DFT results

Task: estimate the LAK on r2SCAN geometries result for an O atom (bonded to 2 In, 1 Ga and 1 Zn; to 2 In and 2 Ga without the defect; 1.62 Å from the defect) at an O vacancy (charge +2; the missing O was bonded to 1 In, 2 Ga and 1 Zn; nearest metals In at 2.0 Å, Ga at 2.0 Å, Zn at 2.2 Å, Ga at 2.4 Å and Ga at 3.4 Å) in a-InGaZnO (In:Ga:Zn = 2:3:1) (remark: such values missed their lab check; a learned potential made the glass; includes a lasting rearrangement of the glass).
Answer: NQCC C_Q for ¹⁷O 3.98 MHz

Task: estimate the ωB97M-V/SMD//B3LYP-D4 result for the second transition state in the aqueous cleavage of the Si-O bond of Si(OH)F2-OSi(OH)3 (a cluster model of SiO2) by HF with HCl (3 further explicit waters, etchant at 1 mol/L, its parts already together, associative path; at this point: H transfer).
Answer: Si–O(leaving group) Wiberg bond index 0.44, partial charge on the central Si from IAO population analysis 2.04 e and net atomic charge of the leaving O from IAO population analysis -0.90 e

Q: What does optB88-vdW//rev-vdW-DF2 give for Ir(CH2CHCHCH2)Cp adsorbed on Ir(111) precovered with 5.6 CO per nm² (simulation cell of 1.61 nm² in the surface plane) (remark: the same calculation in rev-vdW-DF2 missed its lab check on clean surfaces)?
A: The formation energy (against Ir(CH2CHCHCH2)Cp(g)) is -1.20 eV and the ΔΔE_ads vs. clean surface (positive = weaker binding) is -0.13 eV.

Q: What does BEEF-vdW on rescaled rev-vdW-DF2 geometries give for diffusion of subsurface O toward the Al/Ni-terminated NiAl(110) surface (4 O adatoms per cell (5.7 per nm²), the least tightly bound one going from its lowest-energy absorbed state 2.15–4.3 Å deep to the lowest-energy one up to 2.15 Å deep, the rest staying on the surface) (remark: not checked against measurements; not the effective barrier, as the route passes a lower minimum that would trap the atom)?
A: The energy of the saddle point relative to the starting site, without zero-point energy is 0.26 eV.

Q: What does rev-vdW-DF2 give for F out-diffusion at the Cu(111) surface (fluorine overlayer of 5.9 atoms/nm² (3 per cell), most loosely bound atom migrating from its most stable interstitial site in the top 2.15 Å to its most stable adsorption site, others left adsorbed) (remark: not checked against measurements; a host atom moved far off its site; metastable, as a structure with another adatom moved lies lower; a lower route may have been missed; the saddle leads to a state with another adatom moved)?
A: The ZPE-uncorrected overall barrier is 0.07 eV.

Q: What does r2SCAN+rVV10 give for the GaAs(110) surface carrying 3.0 adsorbed bromine atoms per nm², with no adsorbates beforehand (lateral cell area of 1.35 nm²) (remark: a rebuilt layer, which a real surface needn't reach)?
A: The Q_Bader (mean, before modification) of surface Ga that ends up bonded to 1 added Br is 0.70 e, the Q_Bader (mean, after modification) of surface Ga bonded to 1 added Br is 0.84 e, the mean d(Ga–As) of intact back bonds, pre-modification, surface Ga receiving 1 added Br is 2.438 angstrom and the mean d(Ga–As) of intact back bonds, post-modification, surface Ga with 1 added Br is 2.430 angstrom.

Task: estimate the LAK on r2SCAN geometries result for an In atom (bonded to 5 O at 2.10 to 2.20 Å) in In-Zn-O in the amorphous phase (In:Zn at. ratio 1:3) (non-defective cell, melt-quench realization 7) (remark: such values missed their lab check, which had only other elements; a learned potential made the glass).
Answer: C_Q(¹¹⁵In) -85 MHz

Task: estimate the B3LYP-D4/C-PCM with no outer waters result for [Zr(C3H6NO3)(OH)3(H2O)] in water (distorted octahedral, singlet, ligand bound by 1 amine N and 1 carboxyl O, protonated at alcohol O; ligand, in any protonation state: L-serinate).
Answer: harmonic frequency of the highest-energy normal mode 3849 cm^-1